Simulation summary

| crystal | system | method | remark | thermochemical onset at 0 K [eV] |
|---|---|---|---|---|
| the gas-phase dissociative ionization e⁻ + ZrCl(NMe2) → ZrCl + NMe2⁺ + 2 e⁻ | - | r²SCAN-D4//ωB97X-D3(BJ) | not checked against measurements; a ground state's spin is unsure; the ion is taken intact, though it has a lower isomer | 12.44 |
| H-loss channel forming GaFCl⁻ in DEA to gaseous GaHFCl | - | PBE0-D3(BJ)//ωB97X-D3(BJ) | not checked against measurements | 0.28 |
| the gas-phase dissociative electron attachment e⁻ + GaCl2(dmp) → GaCl2 + dmp⁻ | dmp: 3-dimethylaminopropyl | r²SCAN-D4//ωB97X-D3(BJ) | not checked against measurements | 4.03 |
| the gas-phase dissociative electron attachment e⁻ + n-C5H12 → CH3CHCH2CH2CH3 + H⁻ | parent molecule: pentane | ωB97M-V//ωB97X-D3(BJ) | not checked against measurements | 3.39 |
| gas-phase ion-pair formation e⁻ + n-C3F7 → CF3CF2CF⁺ (rearranged) + F⁻ + e⁻ | parent molecule: heptafluoropropyl radical | PBE0-D3(BJ)//ωB97X-D3(BJ) | not checked against measurements | 10.39 |
| gas-phase dissociative electron attachment e⁻ + Ta(NtBu)H3 → Ta(NtBu)H2 + H⁻ | - | r²SCAN-D4//ωB97X-D3(BJ) | not checked against measurements | 2.65 |
| gas-phase dissociative ionization e⁻ + YH(vinyl)2 → Y(vinyl)2 + H⁺ + 2 e⁻ | - | PBE0-D3(BJ)//ωB97X-D3(BJ) | not checked against measurements | 16.59 |
| the gas-phase ion-pair formation e⁻ + C2F3Cl → CF2CCl⁺ + F⁻ + e⁻ | parent molecule: chlorotrifluoroethylene | PBE0-D3(BJ)//ωB97X-D3(BJ) | not checked against measurements; a ground state's spin is unsure | 11.19 |
| ionizing collision of an electron with a free HfF molecule yielding Hf + F⁺ + 2e | - | ωB97M-V//ωB97X-D3(BJ) | not checked against measurements; an atom's spin-orbit lowering may be too small | 24.30 |
| the gas-phase dissociative electron attachment e⁻ + Ta(O)Me2 → Ta(O)Me⁻ + CH3 | - | CCSD(T)//ωB97X-D3(BJ) | not checked against measurements | 1.94 |
| gas-phase dissociative ionization e⁻ + HfCl4(NCMe) → HfCl3(NCMe) + Cl⁺ + 2 e⁻ | NCMe: acetonitrile | B2GP-PLYP-D3(BJ)//ωB97X-D3(BJ) | not checked against measurements | 17.67 |
| the gas-phase dissociative electron attachment e⁻ + MoOF2 → MoF2⁻ + O | - | B2GP-PLYP-D3(BJ)//ωB97X-D3(BJ) | not checked against measurements; a ground state's spin is unsure | 5.58 |
| the gas-phase dissociative electron attachment e⁻ + TiF4(py) → TiF3(py) + F⁻ | py: pyridine | PBE0-D3(BJ)//ωB97X-D3(BJ) | not checked against measurements | 1.97 |
| gas-phase dissociative ionization e⁻ + LaCl2(OMe) → LaCl2 + OCH3⁺ (rearranged) + 2 e⁻ | - | ωB97M-V//ωB97X-D3(BJ) | not checked against measurements | 12.21 |
| gas-phase ion-pair formation e⁻ + Fe(C4H6)(CO)2 → Fe(CO)2⁻ + 1,3-C4H6⁺ + e⁻ | ligand: butadiene | ωB97M-V//ωB97X-D3(BJ) | not checked against measurements; a ground state's spin is unsure; spin-contaminated | 9.83 |
| gas-phase dissociative ionization e⁻ + MoCl2(OMe) → MoCl2 + OCH3⁺ (rearranged) + 2 e⁻ | - | r²SCAN-D4//ωB97X-D3(BJ) | not checked against measurements | 11.22 |
| the gas-phase dissociative ionization e⁻ + PMe3 → PMe2⁺ + CH3 + 2 e⁻ | - | CCSD(T)//ωB97X-D3(BJ) | not checked against measurements | 11.05 |
| gas-phase dissociative ionization e⁻ + Ga(acac)3 → Ga(acac)2⁺ + acac + 2 e⁻ | acac: acetylacetonato | B2GP-PLYP-D3(BJ)//ωB97X-D3(BJ) | not checked against measurements | 8.88 |
| gas-phase dissociative electron attachment e⁻ + IrCp(CO)(CNMe) → IrCp(CO) + CNMe⁻ (as loosely held pieces) | CNMe: methyl isocyanide | r²SCAN-D4//ωB97X-D3(BJ) | not checked against measurements; a ground state's spin is unsure | 3.18 |
| dissociative electron capture by RuF(NH₂) in the gas phase giving RuF + NH₂⁻ | - | ωB97M-V//ωB97X-D3(BJ) | not checked against measurements | 2.53 |
| gas-phase reaction e + BOCl → BO + Cl⁺ + 2e | - | CCSD(T)//ωB97X-D3(BJ) | not checked against measurements | 17.97 |
| gas-phase dissociative ionization e⁻ + i-C3F7 → C3F6⁺ + F + 2 e⁻ | parent molecule: heptafluoroisopropyl radical | B2GP-PLYP-D3(BJ)//ωB97X-D3(BJ) | not checked against measurements | 13.19 |
| Fe⁻ formation from gaseous Fe(PF₃) by electron attachment with loss of neutral PF₃ | - | B2GP-PLYP-D3(BJ)//ωB97X-D3(BJ) | not checked against measurements; a ground state's spin is unsure | 0.03 |
| gas-phase dissociative electron attachment e⁻ + Zr(NCO)(OMe)3 → Zr(NCO)(OMe)2⁻ + OCH3 | - | B2GP-PLYP-D3(BJ)//ωB97X-D3(BJ) | not checked against measurements | 4.34 |